First-principles data

Calculations on La4Zr3O12 (P1) with r2SCAN shifted to the HSE06 gap yield an onset of direct absorption at 1 per μm of 5.63 eV, a theoretical onset above band gap of 0.16 eV, an onset of direct absorption at 10 per μm of 6.08 eV, a direct absorption at 589 nm of 0.00 per μm and an efficiency of an ideal solar cell 0.5 μm thick by direct absorption of 0.0 %.

Calculations on LuFePoO6 (P-31c) with r2SCAN+U shifted to the HSE06 gap yield an onset of direct absorption at 1 per μm of 3.01 eV, a theoretical onset above band gap of 0.30 eV, an onset of direct absorption at 10 per μm of 3.25 eV, a direct absorption at 589 nm of 0.00 per μm and an efficiency of an ideal solar cell 0.5 μm thick by direct absorption of 4.4 %.

With r2SCAN shifted to the HSE06 gap, we obtain for CdGeTeO6 (P-31c) an onset of direct absorption at 1 per μm of 4.24 eV, a theoretical onset above band gap of 0.40 eV, an onset of direct absorption at 10 per μm of 5.27 eV, a direct absorption at 589 nm of 0.00 per μm and an efficiency of an ideal solar cell 0.5 μm thick by direct absorption of 0.0 %.

With r2SCAN+rVV10 shifted to the HSE06 gap, we obtain for (NH4)2CO3·H2O (Pnma) an onset of direct absorption at 1 per μm of 7.36 eV, a theoretical onset above band gap of 1.25 eV, an onset of direct absorption at 10 per μm of 8.16 eV, a direct absorption at 589 nm of 0.00 per μm and an efficiency of an ideal solar cell 0.5 μm thick by direct absorption of 0.0 %.

With r2SCAN+rVV10 shifted to the HSE06 gap, we obtain for C8H6ClNO3 (P43) an onset of direct absorption at 1 per μm of 5.35 eV, a theoretical onset above band gap of 0.20 eV, an onset of direct absorption at 10 per μm of 5.55 eV, a direct absorption at 589 nm of 0.00 per μm and an efficiency of an ideal solar cell 0.5 μm thick by direct absorption of 0.0 %.

Calculations on C3H6N4O (P21/c) with r2SCAN+rVV10 shifted to the HSE06 gap yield an onset of direct absorption at 1 per μm of 6.32 eV, a theoretical onset above band gap of 0.10 eV, an onset of direct absorption at 10 per μm of 6.97 eV, a direct absorption at 589 nm of 0.00 per μm and an efficiency of an ideal solar cell 0.5 μm thick by direct absorption of 0.0 %.

With r2SCAN shifted to the HSE06 gap, we obtain for orthorhombic perovskite YGaO3 an onset of direct absorption at 1 per μm of 5.87 eV, a theoretical onset above band gap of 0.05 eV, an onset of direct absorption at 10 per μm of 6.41 eV, a direct absorption at 589 nm of 0.00 per μm and an efficiency of an ideal solar cell 0.5 μm thick by direct absorption of 0.0 %.

Calculations on K3Pm2TmSe6 (C2/m) with r2SCAN+rVV10 shifted to the HSE06 gap (remark: 4f levels left out) yield an onset of direct absorption at 1 per μm of 3.38 eV, a theoretical onset above band gap of 0.71 eV, an onset of direct absorption at 10 per μm of 3.50 eV, a direct absorption at 589 nm of 0.00 per μm and an efficiency of an ideal solar cell 0.5 μm thick by direct absorption of 1.5 %.

With r2SCAN shifted to the HSE06 gap, we obtain for Sb4O5Br2 (P21/c) an onset of direct absorption at 1 per μm of 3.77 eV, a theoretical onset above band gap of 0.52 eV, an onset of direct absorption at 10 per μm of 4.00 eV, a direct absorption at 589 nm of 0.00 per μm and an efficiency of an ideal solar cell 0.5 μm thick by direct absorption of 0.3 %.

With r2SCAN shifted to the HSE06 gap, we obtain for α′-AlH3 an onset of direct absorption at 1 per μm of 5.57 eV, a theoretical onset above band gap of 1.51 eV, an onset of direct absorption at 10 per μm of 5.87 eV, a direct absorption at 589 nm of 0.00 per μm and an efficiency of an ideal solar cell 0.5 μm thick by direct absorption of 0.0 %.

With r2SCAN+rVV10 shifted to the HSE06 gap, we obtain for C10H11NO4 (P-1) an onset of direct absorption at 1 per μm of 3.88 eV, a theoretical onset above band gap of 0.19 eV, an onset of direct absorption at 10 per μm of 3.88 eV, a direct absorption at 589 nm of 0.00 per μm and an efficiency of an ideal solar cell 0.5 μm thick by direct absorption of 0.1 %.

With r2SCAN shifted to the HSE06 gap, we obtain for BaZn3(BO3)2F2 (P-3) an onset of direct absorption at 1 per μm of 6.37 eV, a theoretical onset above band gap of 0.69 eV, an onset of direct absorption at 10 per μm of 7.17 eV, a direct absorption at 589 nm of 0.00 per μm and an efficiency of an ideal solar cell 0.5 μm thick by direct absorption of 0.0 %.

With r2SCAN shifted to the HSE06 gap, we obtain for AlAsO4 (Cmcm) an onset of direct absorption at 1 per μm of 5.28 eV, a theoretical onset above band gap of 0.19 eV, an onset of direct absorption at 10 per μm of 6.56 eV, a direct absorption at 589 nm of 0.00 per μm and an efficiency of an ideal solar cell 0.5 μm thick by direct absorption of 0.0 %.

Calculations on Ba2CoSi2O7 (P-421m) with r2SCAN+U shifted to the HSE06 gap yield an onset of direct absorption at 1 per μm of 4.80 eV, a theoretical onset above band gap of 0.09 eV, an onset of direct absorption at 10 per μm of 6.50 eV, a direct absorption at 589 nm of 0.00 per μm and an efficiency of an ideal solar cell 0.5 μm thick by direct absorption of 0.0 %.

Calculations on NaMgCrCl6 (P-31c) with r2SCAN+U shifted to the HSE06 gap yield an onset of direct absorption at 1 per μm of 4.14 eV, a theoretical onset above band gap of 0.05 eV, an onset of direct absorption at 10 per μm of 4.37 eV, a direct absorption at 589 nm of 0.00 per μm and an efficiency of an ideal solar cell 0.5 μm thick by direct absorption of 0.0 %.

Calculations on Ac2SeS2 (P-3m1) with r2SCAN+rVV10 shifted to the HSE06 gap yield an onset of direct absorption at 1 per μm of 3.66 eV, a theoretical onset above band gap of 0.42 eV, an onset of direct absorption at 10 per μm of 4.02 eV, a direct absorption at 589 nm of 0.00 per μm and an efficiency of an ideal solar cell 0.5 μm thick by direct absorption of 0.6 %.